[r2SCAN] MgRh2In (Fm-3m), (110) face: surface energy per unit area = 1.68 J/m^2
[r2SCAN+rVV10] ordered PbSe0.25S0.75 (R-3m), (01-18) face: surface energy per unit area = 0.38 J/m^2
[r2SCAN] PdTi15S32 (R3m), (10-14) face: surface energy per unit area = 0.61 J/m^2
[r2SCAN] Sr2CuSi3 (Fmmm), (012) face: surface energy per unit area = 0.95 J/m^2
[r2SCAN] TiGaGe (Cmcm), (010) surface: surface energy per unit area = 1.13 J/m^2
[r2SCAN] monoclinic gallium sesquisulfide, (110) face (remark: may be polar): surface energy per unit area = 0.57 J/m^2
[r2SCAN] Au2GaBO4 (I-4), (123) face: surface energy per unit area = 0.17 J/m^2
[r2SCAN] Ni7Si16As (Fm-3m), (331) surface, no spin: surface energy per unit area = 0.89 J/m^2
[r2SCAN+rVV10] Ag8Cd3ZrGe4Te12Se4 (Cm), (20-1) surface: surface energy per unit area = 0.31 J/m^2
[r2SCAN] Sc3ZrO (Cm), (20-1) face: surface energy per unit area = 1.46 J/m^2
[r2SCAN+rVV10] copper tantalum telluride (I-42m), (110) face: surface energy per unit area = 0.27 J/m^2
[r2SCAN] HoRuSi2 (P21/m), (100) face: surface energy per unit area = 1.54 J/m^2
[r2SCAN+rVV10] LiSc3Pt4 (P4/mmm), (110) face: surface energy per unit area = 1.59 J/m^2
[r2SCAN] LiLa(CO3)2 (C2/c), (10-1) surface: surface energy per unit area = 0.46 J/m^2
[r2SCAN] Bi2Ru2O7 (Fd-3m), (331) surface (remark: perhaps lowered by a distortion): surface energy per unit area = 1.03 J/m^2
[r2SCAN+U] Sr15Co8SnNb8O48 (C2), (110) face, treated as non-magnetic (remark: may be polar): surface energy per unit area = 1.74 J/m^2
[r2SCAN] MgPd (P4/mmm), (211) face: surface energy per unit area = 1.39 J/m^2
[r2SCAN] SnGe7Si16S48 (C2), (11-1) face: surface energy per unit area = 0.45 J/m^2
[r2SCAN] rubidium ozonide (P21), (001) face: surface energy per unit area = 0.17 J/m^2
[r2SCAN] Y3Pd2In3 (P-62m), (10-10) face: surface energy per unit area = 1.16 J/m^2
[r2SCAN+rVV10] niobium monoarsenide (I41md), (103) face: surface energy per unit area = 2.24 J/m^2
[r2SCAN+rVV10] Zn2Sn2SbAs3 (C2), (210) surface: surface energy per unit area = 0.77 J/m^2
[r2SCAN] CuGa2AsSe2 (I-4m2), (001) face (remark: may be polar): surface energy per unit area = 1.14 J/m^2
[r2SCAN+rVV10] Ge2P2Se5 (P-3m1), (01-12) face (remark: perhaps lowered by a distortion): surface energy per unit area = 0.22 J/m^2